Computed values

According to GGA-PBE, fcc aluminum (biaxial ε$_∥$ = +1%, (001) plane) (remark: doubtful) has an energy relative to the unstrained cell of 2.267 meV/atom. According to GFN1-xTB (tight binding), Al$_2$InP$_2$As [#156] (strained +2.25% in shear between [1-100] and [11-20]) has an energy relative to the unstrained cell of 1.007 meV/atom and a shear stress of 0.648 GPa. According to PET-MAD-S 1.6 (machine-learned potential), Mo$_3$Hf$_3$C$_2$N$_4$ [#156] (biaxial ε$_∥$ = +0.75%, (11-20) plane) has an energy relative to the unstrained cell of 2.031 meV/atom and a mean in-plane stress, positive in tension of 3.991 GPa. According to GGA-PBEsol, tetragonal WO3 [P4/ncc] (+1.2% biaxial strain in the (001) plane) has an energy relative to the unstrained cell of 1.367 meV/atom and a mean in-plane stress, positive in tension of 1.306 GPa. At the GGA-PBEsol level, calcite-type gallium borate (under uniaxial strain of -1% in the [1-100] direction) shows an energy relative to the unstrained cell of 1.008 meV/atom and a uniaxial stress, positive in tension of -3.474 GPa. At the PET-OMAD-S (machine-learned potential) level, TiZrSiGe [#6] (biaxial ε$_∥$ = -1.5%, (001) plane) shows an energy relative to the unstrained cell of 5.775 meV/atom and a mean in-plane stress, positive in tension of -3.779 GPa. At the GFN1-xTB (tight binding) level, Al$_2$Ga$_3$In$_3$As$_8$ [#156] (biaxial ε$_∥$ = -1.2%, (0001) plane) shows an energy relative to the unstrained cell of 2.474 meV/atom and a mean in-plane stress, positive in tension of -1.393 GPa. At the CHGNet 0.3.0+D3(BJ) (machine-learned potential) level, TiF$_2$Cl$_2$ [#65] (biaxial ε$_∥$ = +0.5%, (010) plane) shows an energy relative to the unstrained cell of 0.426 meV/atom and a mean in-plane stress, positive in tension of 0.591 GPa. According to PET-MAD-S 1.6 (machine-learned potential), ZnIr$_2$Si$_2$ [#164] (biaxially strained by +1.5% in the (0001) plane, cell otherwise fixed) has an energy relative to the unstrained cell of 8.437 meV/atom and a mean in-plane stress, positive in tension of 5.921 GPa. At the WC level, Zn$_3$Hg$_3$S$_5$Se [#156] (biaxial ε$_∥$ = +1%, (0001) plane) shows an energy relative to the unstrained cell of 1.395 meV/atom and a mean in-plane stress, positive in tension of 0.925 GPa. According to PET-OMAD-S (machine-learned potential), Nb5MoN6 [Amm2] (-1% uniaxial strain along [010]) has an energy relative to the unstrained cell of 1.266 meV/atom and a uniaxial stress, positive in tension of -4.049 GPa. At the SevenNet-l3i5 (machine-learned potential) level, AlBN2 [R3m] (+1% biaxial strain in the (0001) plane) shows an energy relative to the unstrained cell of 2.807 meV/atom and a mean in-plane stress, positive in tension of 5.277 GPa. According to PET-OMat-S (machine-learned potential), ordered Mg$_{0.25}$Zn$_{0.75}$O [#156] (biaxial ε$_∥$ = +0.5%, (0001) plane) has an energy relative to the unstrained cell of 0.375 meV/atom and a mean in-plane stress, positive in tension of 1.012 GPa. At the MACE-MPA-0 (machine-learned potential) level, cubic disodium tungstate (biaxial ε$_∥$ = +1.6%, (001) plane) shows an energy relative to the unstrained cell of 2.044 meV/atom and a mean in-plane stress, positive in tension of 1.349 GPa. At the GGA-PBEsol level, GaCrF$_5$ [#71] (biaxial ε$_∥$ = +4.5%, (010) plane) (remark: doubtful) shows an energy relative to the unstrained cell of 39.42 meV/atom. According to PET-MAD-S 1.6 (machine-learned potential), AuPd [#166] (biaxially strained by +1% in the (0001) plane, cell otherwise fixed) has an energy relative to the unstrained cell of 3.010 meV/atom and a mean in-plane stress, positive in tension of 2.882 GPa.